Calculated properties

crystal & case & method & remark & result \\
\hline
N$_2$ on F/Rh(111) at an F precoverage of 11.9 atoms/nm² & surface cell area 1.01 nm² & rev-vdW-DF2 & this method missed its lab check on clean surfaces & adsorption energy E$_{ads}$ (negative = bound) -0.51 eV; weakening of adsorption relative to the clean surface (positive if weaker) 0.13 eV \\
GeH$_4$-adsorbed hydroxylated α-Al$_2$O$_3$ (0001) surface, 15.3 bridging OH groups/nm² & molecular adsorption, coverage 0.73 nm⁻² & rev-vdW-DF2//r2SCAN+rVV10 & not checked against measurements & adsorption energy (negative if bound) -0.25 eV \\
trisilylamine adsorbed on a free sheet of graphene & molecular adsorption, coverage 0.77 nm⁻² & RPBE-D3//r2SCAN+rVV10 & not checked against measurements & adsorption energy (negative if bound) -0.49 eV \\
Mo(CO)6 adsorbed on bare TiN(100) & coverage 0.86 per nm², intact & vdW-DF2 & the same calculation in r2SCAN+rVV10 missed its lab check & adsorption energy (negative if bound) -0.81 eV \\
Mo(NMe2)4 adsorbed on amorphous Si2N2O with 1.7 NH2, 3.4 OH and 3.4 NH per nm² & coverage 0.85 per nm², intact & r2SCAN+rVV10 & not checked against measurements; one small patch, and a learned potential made the glass; the surface is metastable, as it has a lower form & adsorption energy (negative if bound) -0.85 eV \\
H$_2$ on B/Ir(111) at an B precoverage of 23.3 atoms/nm² & surface cell area 1.03 nm² & r2SCAN+rVV10//rev-vdW-DF2 & the same calculation in rev-vdW-DF2 missed its lab check on clean surfaces; the search may have missed a lower arrangement of the layer & adsorption energy E$_{ads}$ (negative = bound) -0.09 eV; weakening of adsorption relative to the clean surface (positive if weaker) -0.03 eV \\
W(CO)6 adsorbed on bare anatase TiO2(101) & coverage 0.86 per nm², intact & ωB97M-V//r2SCAN+rVV10 & not checked against measurements & adsorption energy (negative if bound) -0.93 eV \\
pyridine adsorbed on α-quartz SiO2(0001) with 9.7 geminal silanols per nm² & molecular adsorption, coverage 0.70 nm⁻² & RPBE-D3//r2SCAN+rVV10 & the same calculation in r2SCAN+rVV10 missed its lab check & adsorption energy (negative if bound) -0.59 eV \\
RuO2 adsorbed on Ru(10-11) & - & optB88-vdW//rev-vdW-DF2 & the same calculation in rev-vdW-DF2 missed its lab check & adsorption energy E$_{ads}$ (negative = bound) -6.13 eV; formation energy E$_f$ with respect to solid ruthenium and gaseous H$_2$O and H$_2$ -0.37 eV \\
(CH$_3$)$_3$CNH$_2$ adsorbate on an ε-TaN(10$\bar{1}$1) slab with N termination & - & rev-vdW-DF2 & this method missed its lab check & adsorption energy E$_{ads}$ (negative = bound) -1.96 eV; formation energy relative to CH$_4$(g), NH$_3$(g) and H$_2$(g) 0.64 eV \\
Hf(NEtMe)4 adsorbed on a free monolayer of WSe2 & molecular adsorption, coverage 0.66 nm⁻² & HSE06-D3//r2SCAN+rVV10 & not checked against measurements & adsorption energy (negative if bound) -1.37 eV \\
H$_2$Se on hydroxylated monoclinic HfO$_2$($\bar{1}$11) with 2.3 terminal and 2.3 bridging OH per nm² & molecular adsorption, coverage 0.76 nm⁻² & r2SCAN+rVV10 & not checked against measurements; at best metastable, as a reacted form is lower in r2SCAN+rVV10 & adsorption energy (negative if bound) -0.74 eV \\